Simulation summary

alpha-aluminum(III) oxide, nearest-neighbor Y_Al–Zr_Al pair, charge 0, spin 1/2, about C3 symmetry, nucleus: O with 4 Al at 1.86 to 1.99 Å, 3.39 Å from the atom with the most spin, mean of 3 alike; PBEsol on HSE06 geometries; isotropic ¹⁷O HFCC: -3.60 MHz; anisotropic ¹⁷O hyperfine coupling constant b (A∥ = a + 2b): -0.49 MHz; nuclear quadrupole coupling constant of ¹⁷O: 2.07 MHz; Voronoi spin population of the atom: 0.009 electrons
rhombohedral lanthanum aluminium oxide, nearest-neighbor Ca_La–N_O pair, lowest-energy configuration for each charge state; DD-r²SCAN (remark: rough, as the host's stress is far from linear; not checked against measurements); ΔV_rel (q = +2, E_F = E_V): 6.2 Å3; relaxation volume in charge state +2 with the Fermi level at the conduction band minimum: 3.5 Å3; linear strain dependence of the formation energy under in-plane biaxial tension on (001), defect charge +2, Fermi level pinned at the valence band edge: -173 meV/%; strain derivative of the defect formation energy for uniaxial stress along [100] (tensile strain positive), charge state +2, E_F at the VBM, minimum over defect orientations: -146 meV/%; maximum strain derivative of the defect formation energy over orientations, uniaxial tension along [100], charge state +2, Fermi level at the VBM: 64 meV/%
an O vacancy with added 2 H near the interface of amorphous SiO2 on amorphous InGaZnO4, 2.2 Å into the amorphous InGaZnO4 from interface 2; HSE06 (remark: one site in one model; the defect moves or rebonds away from this site; an unsure charge correction; a lower structure may be missing; the passivant doesn't stay bonded at the defect; includes a wider rearrangement of the stack; not checked against measurements); passivation energy gain relative to 2 free H atoms (positive = bound), for charge +2 both with and without the added atoms: 5.11 eV
α-cristobalite SiO2(101) slab bearing 4.9 single silanols (≡Si-OH) per square nanometer of surface, band of the torsion of OH bonded to Hf (mixed with the skeletal bend at Hf bonded to Cl and four O; the lower in wavenumber of 2 such; one mode per cell) at the reacting site before the step O-HfCl(OH)2* + H2O → O-Hf(OH)3* + HCl (earlier: HfCl4 binds at O-H and loses Cl as HCl, then H2O replaces the grafted group's Cl with OH, releasing HCl (twice)), 1.6 nm² supercell; r²SCAN+rVV10 (remark: not checked against measurements; less sure, as it couples to atoms that were held); IR band intensity per simulation cell (electric field along the surface normal): 44 km/mol
a free-standing (101) film of 8 cation layers cut from polar orthorhombic (Pca21) HfO2, polar axis c, bare; r²SCAN+rVV10 (remark: not checked against measurements; includes the effect of the field from its faces' net charge; it may have no barrier to the lower form; only metastable); energy relative to the most stable structure found for this film: 78 meV per cation
oxygen vacancy in amorphous In–Ga–Zn–O (In:Ga:Zn = 4:1:1), simulation cell of 174 atoms, sample ID 4; HISS + transition-state theory with r²SCAN prefactors (remark: a learned potential made the glass; not checked against measurements; corrected for the glass's own relaxation); log10 of the Arrhenius prefactor of the diffusivity in cm²/s for charge +2 between 100 and 400 °C: -0.2
single Ru adatom on clean Si(100)-p(2×2) with buckled dimers, including reactive configurations with the surface; HSE06+D3(BJ)//r²SCAN+rVV10 (remark: the same calculation in r2SCAN+rVV10 missed its lab check; an atom lies within the surface; it reacts with the surface, and a lower structure may well be missing); E_b = E_slab + E_atom − E_slab+atom: 6.58 eV
elementary step AlF3* → AlF2* + F* at the Al/Ru-terminated (110) surface of RuAl; harmonic transition-state theory on optB88-vdW//rev-vdW-DF2 (remark: the same calculation in rev-vdW-DF2 missed its lab check on barriers); log10 k_f(200 °C) in s⁻¹: 6.9; log10 k_f(300 °C) in s⁻¹: 8.0; log10 k_f(400 °C) in s⁻¹: 8.8; lg(k_rev/s⁻¹) at 300 °C, site-normalised, unit coverages: 11.1; log10 of the reaction probability per incident gas molecule at 300 °C: 0.0